According to DFT-HSE06, Cu₁₉Ag in P1̄ has a density of states within about 0.4 eV of the Fermi energy of 0.223 states/eV per atom.

At the DFT-r2SCAN level, a neutral Li vacancy defect in Zr₃Li in I4/mmm (32-atom cell) shows a density of states within about 0.4 eV of the Fermi energy of 1.071 states/eV per atom.

At the DFT-r2SCAN level, a neutral Pb vacancy defect (next to 4 S and 2 Se) in ordered PbS₀.₅Se₀.₅ in Pmmm (24-atom cell) shows a mean radial displacement of the defect's first coordination shell (positive outward) of 0.107 Å and a maximum host-atom displacement Δr_max of 0.135 Å.

According to DFT-r2SCAN, AlAu₅Ca in I4̄m2 has a density of states within about 0.4 eV of the Fermi energy of 0.317 states/eV per atom.